Computed values

At the DFT (PBEsol) level, MgLaNS (R3m) shows an effective mass of electrons of 0.62 m_e.
According to rVV10, RhClI₂ (C2/m) has an effective mass of electrons of 0.92 m_e.
At the vdW-DF3-opt2 level, MgSc₂Se₄ (R3̄m) shows an effective mass of electrons of 1.96 m_e.
At the HLE17 level, CaPbSe₂ (R3̄m) shows an effective mass of electrons of 0.29 m_e.
According to rev-vdW-DF2, SiSbH (P3m1) has an effective mass of electrons of 0.26 m_e.
At the DFT-LDA level, Ti₃SeO₅ (P31m) (remark: doubtful) shows an effective mass of electrons of 1.77 m_e.
At the DFT (PBEsol) level, Sn₂Pt₂S₇Te (Cm) shows an effective mass of electrons of 0.39 m_e.
According to vdW-DF3-opt2, Sr₂SCl₂ (P3̄m1) has an effective mass of electrons of 0.58 m_e.
According to MS-PBEl, AgGaTeS (I2₁2₁2₁) has an effective mass of electrons of 0.11 m_e.
According to BLYP, TlGaCl₃F₃ (P1) has an effective mass of electrons of 0.72 m_e.
At the DFT (r2SCAN) level, CdPbSeTe (P3m1) shows an effective mass of electrons of 0.25 m_e.
At the DFT (r2SCAN) level, Ca₂FeH₆ (Fm3̄m) shows an effective mass of electrons of 1.08 m_e.
At the DFT-LDA level, RbAuSe (Cmcm) (using the CsAuSe cell parameters) shows an effective mass of electrons of 0.36 m_e.
At the DFT (r2SCAN) level, LiCuInAlTe4 (I-4) (remark: doubtful) shows an effective mass of electrons of 0.45 m_e.
According to TASK, KAsF4 (C2) (remark: doubtful) has an effective mass of electrons of 1.99 m_e.
At the hybrid DFT (HSE06) level, Ga₃AlAs₃Sb (R3m) shows an effective mass of electrons of 0.07 m_e.
According to r²SCAN+rVV10, Rb₂PbZnF₆ (Fm3̄m) has an effective mass of electrons of 0.75 m_e.
At the DFT (PBEsol) level, BaYSe2F (P4/mmm) shows an effective mass of electrons of 0.30 m_e.
According to DFT (PBEsol), HfGeO₄ (I4̄m2) has an effective mass of electrons of 0.50 m_e.
According to DFT (PBEsol), KHCl₂ (I4/mcm) has an effective mass of electrons of 0.42 m_e.
According to DFT (r2SCAN), In4PAs3 (P3m1) has an effective mass of electrons of 0.03 m_e.
At the DFT (r2SCAN) level, SrCaAl₂Si₂O₈F₂ (C2) shows an effective mass of electrons of 0.46 m_e.
At the r²SCAN+SOC level, CsRbH₂S₂ (Pm) shows an effective mass of electrons of 0.41 m_e.
According to vdW-DF2, SrCaSn₂TeS₃ (Pm) has an effective mass of electrons of 0.39 m_e.
At the HISS level, Cd₄Hg₂S₃Se₃ (Cm) shows an effective mass of electrons of 0.13 m_e.
At the HISS+SOC level, Ga3AlAsSbP2 (Pmm2) (remark: doubtful) shows an effective mass of electrons of 0.24 m_e.
At the optB88-vdW level, MgSn3O4 (Pmm2) shows an effective mass of electrons of 0.42 m_e.
According to DFT-LDA, Be2CuInTe4 (I-42m) has an effective mass of electrons of 0.32 m_e.
According to DFT-LDA, Hf2Rh2AsP (P-4m2) has an effective mass of electrons of 0.23 m_e.
According to DFT (PBEsol), TeSO₆ (R3̄) has an effective mass of electrons of 0.51 m_e.
At the DFT (r2SCAN) level, Sr₂CdMoO₆ (I4/m) shows an effective mass of electrons of 2.65 m_e.
At the hybrid DFT (HSE06) level, Sr₃PbTe₄ (P4/mmm) shows an effective mass of electrons of 0.17 m_e.